Computed values

orthorhombic NaLi₂Lu₃Rh₃Sb₃ in Imm2, orthorhombic | PBE0+SOC | energy of mixing from LiLuRhSb and NaLuRhSb in the F-43m structure 5.540 meV/atom